Computed values

Q: What does HSE06 ΔSCF on r2SCAN geometries give for a pair made of a lithium substitutional on aluminum and a silicon substitutional on aluminum (Li$_{\mathrm{Al}}$–Si$_{\mathrm{Al}}$) in 2H-AlN (charge -1, atom: Si with 4 N at 1.70 to 1.80 Å, part of the defect) (remark: such values missed their lab check; the frozen core may make Si's shifts 10 to 20% too large)?
A: The Si 2p binding energy minus that of silicon substituting for aluminum in charge state +1 is -1.22 eV.

Q: What does r2SCAN+rVV10//rev-vdW-DF2 give for CH$_{3}$N(C)CH$_{2}$CHCH$_{2}$(ads) → CH$_{3}$N(C)CH$_{2}$CCH$_{2}$(ads) + H(ads) on the Ni(111) surface (remark: the same calculation in rev-vdW-DF2 missed its lab check)?
A: The activation energy (E$_{a}$) relative to the adsorbed reactant state is 0.65 eV.

Q: What does r2SCAN+rVV10 give for vanadium on Ti's site in free-standing monolayer TiS3?
A: The q at E$_{F}$ = E$_{VBM}$ + E$_{g}$/2 is 0.00 e.

Q: What does PBEsol give for the band of the Mo-Cl stretch of Cl bonded to Mo (one mode per cell) at the reacting site before the step O-MoCl3(OH)* + H2O → O-MoCl2(OH)2* + HCl (earlier: MoCl5 binds at O-H and loses Cl as HCl, then H2O replaces the grafted group's Cl with OH, releasing HCl) on α-cristobalite SiO2(101) with 4.9 single silanols per nm² (1.6 nm² cell)?
A: The average length of the bonds undergoing the stretching vibration is 2.255 Å.

Task: estimate the DD-RSH-CAM result for a lanthanum substitutional on indium (La$_{\mathrm{In}}$) in ordered In$_{0.5}$Al$_{0.5}$P [P-4m2].
Answer: d$_{NN}$(La–P) at q = 0 2.77 Å and Δr(La) from the lattice site, q = 0 0.06 Å

Q: What does r2SCAN ΔSCF on r2SCAN+rVV10 geometries give for a surface Hf atom (bonded to 5 F and 2 O, and to Cl of the adsorbate; 1.1 Å below the adsorbate-free surface's top heavy atom) beside intact adsorbed AlCl3 on fluorinated (-111) surface of monoclinic HfO$_{2}$ with 18.3 F atoms per nm² (areal coverage of 0.76 per square nanometer) (remark: its lab check passed, but had no case like this; the surface is metastable, as it has a lower form; its calibration, in a metal, may not carry over; a bond of the surface opens; less sure, as electrons probably drifted into a level that the hole pulls down; less sure for a transition metal in a compound)?
A: The Hf 4f7/2 BE (vs. E$_{vac}$ of the adsorbate-free surface, one-point calibration to experiment) is 25.89 eV.

Task: estimate the LAK on r2SCAN geometries result for an O atom (bonded to 2 In and 1 Ga; 2.65 Å from the defect) at an O vacancy (charge +2; the missing O was bonded to 1 In, 2 Ga and 1 Zn; nearest metals In at 2.3 Å, Zn at 2.4 Å, Ga at 2.6 Å, Ga at 2.7 Å and Ga at 3.1 Å) in amorphous In-Ga-Zn-O (In:Ga:Zn = 3:2:1) (remark: such values missed their lab check; a learned potential made the glass).
Answer: oxygen-17 quadrupolar coupling C_Q 4.80 MHz

Task: estimate the ωB97M-V/SMD//B3LYP-D4 result for the reaction of the F⁻ anion with Ti(OH)$_{3}$–OTi(OH)$_{3}$ (model compound for TiO$_{2}$) that cleaves the Ti–O linkage in water (etchant at 1 mol/L, no additional explicit waters, path with prior binding of the new group to the metal) (remark: this method missed its lab check; the metal has fewer neighbors than in many solids, so may react far more easily than its film; the metal may hold too few waters; with so few waters the barrier may be far off; ωB97M-V's barriers on metals are below measured ones; forms with a further bridge, which can be much lower, were left out).
Answer: activation free energy at 25 °C (largest rise from the reactants or any earlier minimum) 45.0 kJ mol⁻¹ and per-bond log10 TST rate (rate in s⁻¹) for 1 M etchant at T = 25 °C 4.9

Task: estimate the r2SCAN+rVV10 result for a C atom (bonded to H and 2 C, and to Zn of the surface; one of 2 alike) of adsorbed InCp (with a ligand detached from its metal) on clean a-InGaZnO$_{4}$ slab (areal coverage of 0.86 per square nanometer) (remark: one small patch, and a learned potential made the glass; partly dissociated, with a bond stretched by over 18%).
Answer: internuclear distance of the carbon-hydrogen bond 1.08 Å, shortest C-C bond distance 1.40 Å, C-C bond length (max) 1.43 Å, adsorbate–substrate bond distance d(C–Zn) 2.19 Å and z − z(top heavy atom of the adsorbate-free surface) 1.0 Å

Q: What does transition-state theory on RPBE//r2SCAN+rVV10 give for the reaction SiH2CH3* → SiH2* + CH3* (decomposition of an adsorbed fragment; the group's CH3 moves to a surface Si atom that is two bonds from its site, and its Si atom bonds to a surface Si atom that is bonded to its site) at two neighbouring rebonded atoms at a step's foot (Si-SiH2CH3 and Si-H) on otherwise bare Si(001)-2×1 surface with rebonded SB-type steps (A = 4.73 nm² per surface cell) (remark: r2SCAN+rVV10 missed its lab check on barriers; a bare dimer is flat rather than buckled in some state; its electronic state is in doubt; the steps were kept buckled, though a level form with spins is lower in some methods)?
A: The log10 k (k in s⁻¹) at 400 °C is 3.0, the log10 k (k in s⁻¹) at 600 °C is 5.0, the log10 k (k in s⁻¹) at 800 °C is 6.3 and the log10 k (k in s⁻¹) at 1000 °C is 7.1.

Task: estimate the harmonic transition-state theory on rev-vdW-DF2 result for the reaction Co(acac)2* → Co(acac)* + acac* on Co/Si-terminated CoSi(100) precovered with 20.5 Co per nm² (1.56 nm² cell, acac: acetylacetonate) (remark: this method missed its lab check on clean surfaces' barriers; only an estimate, as no saddle converged; may be too fast, as any rise to the separated fragments isn't counted).
Answer: log10 of the forward rate constant in s⁻¹ at 200 °C 0.9, log10 of the forward rate constant in s⁻¹ at 300 °C 3.0, log10 of the forward rate constant in s⁻¹ at 400 °C 4.4 and log10 of the reaction probability per gas-surface collision at 300 °C 0.0

Task: estimate the HISS + one-dimensional multiphonon theory with HSE06 coupling result for Se on Zn's site in zinc-blende ZnSe [F-43m] (net spin 0 μB at charge +2 and 1 μB at charge +1) (remark: a lower electronic state was found; the carrier changes its orbital on the way; such values missed their lab check badly, and real capture can be far faster).
Answer: direct MPE hole capture cross section at 300 K (initial charge +1) 3e-19 cm²

Q: What does PBEsol + non-self-consistent spin-orbit coupling on rescaled r2SCAN geometries give for an isolated [100] nanowire with a diameter of 0.82 nm, made of HfSi$_{2}$ [Cmcm] (12 atoms per unit cell, composition Hf$_{4}$Si$_{8}$, T = 300 K, transport along the wire axis) (remark: not checked against measurements; partly reconstructed from the ideal cut)?
A: The conductance in the ballistic limit is 3.10 G₀, the G$_{ballistic}$/A is 0.458 ×10¹⁵ S/m², the conductance per unit cross section relative to bulk in the ballistic limit is 1.24 and the electrical conductivity normalized to the bulk value for the same constant relaxation time is 0.530.

Q: What does HSE06 give for a vacancy of O next to a vacancy of O in ZrSiO4 [I41/amd] (charge -3, spin 1/2, about C1 symmetry, nucleus: O with 1 Si at 1.62 Å and 2 Zr at 2.11 to 2.28 Å, 2.28 Å from the atom with the most spin)?
A: The site-projected net spin of p character (PAW sphere) is 0.013 electrons.

Task: estimate the r2SCAN+rVV10 result for a surface Cu atom (bonded to 9 Cu, and to Hf of the adsorbate; 0.1 Å above the adsorbate-free surface's top heavy atom) beside intact adsorbed Hf(NEtMe)4 on pristine copper (111) substrate (areal coverage of 0.67 per square nanometer).
Answer: shortest Cu-Cu bond distance 2.47 Å, Cu-Cu bond length (max) 2.57 Å and Cu(surface)-Hf(adsorbate) bond distance 3.07 Å

Q: What does r2SCAN give for an O atom (bonded to 1 In and 2 Ga; 2.88 Å from the defect) at interstitial H (charge -1; as H on metal; nearest metals Ga at 1.7 Å, In at 2.1 Å, Ga at 2.5 Å, Ga at 3.1 Å and Ga at 3.4 Å) in amorphous ternary oxide containing indium and gallium in a mole ratio of 1 to 2 (remark: such values missed their lab check; a learned potential made the glass; usually not the lowest form at this charge)?
A: The oxygen-17 quadrupolar coupling C_Q is 5.44 MHz and the EFG tensor asymmetry is 0.31.

Task: estimate the r2SCAN+rVV10 result for Zn_1 on monolayer MoTe$_{2}$ (remark: this method missed its lab check on metal adatoms).
Answer: energy change on adsorbing an isolated atom on the surface (negative if bound) -0.210 eV

Task: estimate the r2SCAN result for an O atom (bonded to 3 In and 1 Ga; 3.25 Å from the defect) at an O vacancy holding one H (charge -1; as H on metal; the missing O was bonded to 1 In and 2 Ga; nearest metals Ga at 1.8 Å, Ga at 2.0 Å, In at 2.4 Å, Ga at 2.8 Å and In at 3.1 Å) in amorphous In-Ga oxide (In:Ga = 2:1) (remark: such values missed their lab check; a learned potential made the glass; it may ionize in a larger cell; metals trap two of the electrons, and in HSE06 such forms are almost never as stable as charge +1; the sign means little, as η is near 1).
Answer: oxygen-17 quadrupolar coupling C_Q -1.58 MHz and EFG tensor asymmetry 0.98

Task: estimate the rev-vdW-DF2 result for AlH$_{3}$F(ads) → AlH$_{3}$(ads) + F(ads) on RuAl(110) with mixed Al/Ru termination (remark: this method puts whole depositions too far uphill).
Answer: reaction energy E$_{rxn}$, non-interacting separate adsorbates 0.53 eV

Task: estimate the r2SCAN result for Sn on In's site at the In core of the 90° Shockley partial in InP [F-43m] (Burgers vector 1/6⟨112⟩, line along ⟨110⟩, glide plane (111), core structure: glide set, with the double-period reconstruction, one defect per 16.7 Å of line).
Answer: d$_{NN}$(Sn), bulk, q = +1 2.54 Å and Löwdin charge of Sn in the bulk, charge state +1 0.59 e

Task: estimate the LC-ωPBE result for a Ge dangling bond (backed by three Si) near the interface of SiO2 on relaxed Si0.75Ge0.25(001) (0.5 Å into the Si0.75Ge0.25 from interface 2, total charge 0, reaction: Ge• + H2O → Ge-OH + H) (remark: one path at one site in one model; the released atom ends up bonded, not free; not checked against measurements).
Answer: E$_{a}$ (forward) 2.07 eV

Q: What does rev-vdW-DF2//r2SCAN+rVV10 give for the reaction H* + H* → H2(g) (recombinative desorption) at two top atoms that face each other across a trough (Ge-H and Ge-H) on H-covered Si(110) (1.25 nm² cell) (remark: not checked against measurements)?
A: The net reaction energy to the desorbed, separated products is 1.59 eV, the reaction energy with products still adsorbed is 1.57 eV and the energy needed to release the adsorbed product into the gas phase is 0.03 eV.

Task: estimate the HSE06-D3(BJ)//r2SCAN+rVV10 result for the reaction O-H* + Cu(hfac)(vtms) → O-Cu(vtms)* + Hhfac (first ligand exchange; vtms = vinyltrimethylsilane) on hydroxylated α-Al$_{2}$O$_{3}$(0001), with 15.3 bridging OH per nm² (in-plane supercell area of 1.37 nm²) (remark: not checked against measurements).
Answer: reactant adsorption energy (negative if bound) -1.61 eV, E$_{rxn}$ (non-interacting reactants to non-interacting products) 0.53 eV, energy of reaction ΔE$_{r}$ at the most favourable site studied (reactants and products both separated) 0.21 eV, ΔE (separated reactants → adsorbed products, before desorption) -0.20 eV and energy change on desorption of the product molecule (adsorbed → gas) 0.73 eV

Task: estimate the r2SCAN result for a Zn atom (bonded to 4 O; 3.04 Å from the defect) at an O vacancy holding one H (charge +1; as H on metal; the missing O was bonded to 1 Ga and 2 Zn; nearest metals Zn at 1.7 Å, Zn at 1.8 Å, Ga at 2.9 Å, Zn at 3.0 Å and Zn at 3.5 Å) in amorphous ternary oxide containing gallium and zinc in a mole ratio of 1 to 5 (remark: such values missed their lab check; a learned potential made the glass; the sign means little, as η is near 1).
Answer: nuclear quadrupole coupling constant C_Q of ⁶⁷Zn -25.2 MHz and EFG tensor asymmetry 0.92

Q: What does HSE06 on r2SCAN geometries give for a Ga atom (bonded to 4 O; to 5 O without the defect; 3.38 Å from the defect) at an O vacancy (charge +2; the missing O was bonded to 1 Ga and 2 Zn; nearest metals Zn at 2.3 Å, Zn at 2.4 Å, Zn at 2.9 Å, Ga at 3.0 Å and Ga at 3.1 Å) in amorphous In-Ga-Zn-O (In:Ga:Zn = 1:3:6) (remark: such values missed their lab check; a learned potential made the glass; includes a lasting rearrangement of the glass; the sign means little, as η is near 1)?
A: The ⁷¹Ga quadrupole coupling constant (C_Q) is -22.7 MHz.

Task: estimate the binary-encounter-Bethe (BEB) theory on G0W0 levels//ωB97X-D3(BJ) result for gaseous InH2(NH2) (name: amidodihydridoindium) (remark: not checked against measurements).
Answer: energy of the electron-impact ionisation cross-section maximum 75 eV

Q: What does a mean-field microkinetic model on rev-vdW-DF2 (worse than guessing on published processes) give for Mo grown on Mo(111) by thermal ALD from bis(ethylbenzene)molybdenum followed by O$_{3}$ and then H$_{2}$ (doses: 10 Pa for 2 s then 100 Pa for 10 s then 100 Pa for 10 s, with 5 s purges, PhEt: ethylbenzene) (remark: this model missed its lab check; the precursor already loosens a ligand as it lands; the model has no sink for the precursor's carbon, so any that stays limits growth; saturation is unsure, as dense layers rebuild the surface; by-products leave only because the model's crowding weakens their binding; self-limited growth)?
A: The net areal density of Mo atoms added per cycle at 400 °C is 12 atoms/nm².

Task: estimate the HSE06 result for interstitial platinum (Pt$_{\mathrm{i}}$) in cadmoselite (CdSe) (remark: a lower state may be missing; a charge may not be stable; this method missed its lab check on levels).
Answer: zero-phonon line for electron capture in charge state +1 1.01 eV, lattice relaxation energy for electron capture by the +1 charge state 0.55 eV, PL peak position for radiative electron capture by the +1 charge state 0.46 eV and emission bandwidth at 300 K for electron capture by a center of charge +1 0.40 eV

Task: estimate the PBEsol on HSE06 geometries result for Cu on Ga's site with added H (charge 0; spin moment 1 μB; 1.5 Å into the amorphous InGaZnO4 from the interface; nearest its centre are Zn at 1.4 Å, O at 1.5 Å and O at 2.0 Å) in a stack of amorphous Al2O3 on amorphous InGaZnO4 (remark: atoms' shifts narrowly missed their lab check; one small model of the interface; includes a wider rearrangement of the stack).
Answer: initial-state Zn 2p binding energy shift due to the defect, for a single atom 1.4 Å from the defect centre 0.53 eV, initial-state O 1s binding energy shift due to the defect, for a single atom 1.5 Å from the defect centre 1.39 eV, initial-state O 1s binding energy shift due to the defect, for a single atom 2.0 Å from the defect centre 0.32 eV, initial-state O 1s binding energy shift due to the defect, for a single atom 2.3 Å from the defect centre 0.54 eV, initial-state In 3d binding energy shift due to the defect, for a single atom 2.6 Å from the defect centre 0.28 eV and mean initial-state O 1s core-electron binding energy shift (ΔCEBE) induced by the defect on 2 atoms lying 2.7 Å from its centre 0.55 eV

Q: What does PBE0-D3(BJ) on r2SCAN+rVV10 geometries give for the reaction Se-Se + HCl → Se-Cl + H-Se of one molecule with one Se-Se bond in amorphous As2Se3 (at one 2.35 Å bond picked for a low transition state and for a low product, with the attacked Se bonded to 1 Se and 1 As, and the leaving Se to 1 Se and 1 As at an angle of 92° to the bond) (remark: a learned potential made the glass)?
A: The calculated supercell bandgap at the Γ point prior to insertion of the molecule is 2.58 eV, the calculated E$_{g}$(Γ) of the cell in the reactant complex is 2.55 eV and the calculated band gap E$_{g}$ of the simulation cell (Γ point, product) is 2.55 eV.

Q: What does r2SCAN give for a vacancy of Al next to interstitial H in zinc-blende AlAs [F-43m] (charge -2) (remark: such values missed their lab check, which had only other elements; one k-point can split like atoms by about 0.3 eV)?
A: The ΔE$_{B}$(Al 2p) relative to the perfect crystal (initial state, mean of 3 atoms 3.6 Å from the defect centre) is -0.48 eV, the ΔE$_{B}$(Al 2p) relative to the perfect crystal (initial state, mean of 6 atoms 4.0 Å from the defect centre) is -0.78 eV and the ΔE$_{B}$(Al 2p) relative to the perfect crystal (initial state, mean of 3 atoms 4.4 Å from the defect centre) is -0.79 eV.

Task: estimate the r2SCAN+rVV10 result for P substituted for Ni at the coincidence interface of bilayer graphene on Pnma NiSi(010) (substituting for Ni 1.3 Å from the interface plane, one solute atom per 1.13 nm², matched at 4:21 surface cells, rotated by 12.6°, graphene strained by 2.4% and 1%) (remark: not checked against measurements; an idealized interface, with no sites tried inside the graphene).
Answer: ΔE$_{seg}$ from a substitutional site in bulk NiSi (negative = attractive) -2.42 eV